Calculated properties

## scandium molybdenum nitride (Sc3MoN4) (P2/c, no. 13), neutral scandium vacancy (site 2 of 3), pure-element reservoirs, 32-atom supercell
TM results
remark: doubtful: it includes the strain energy of another functional's geometry
defect formation enthalpy ΔH_f: 5.45 eV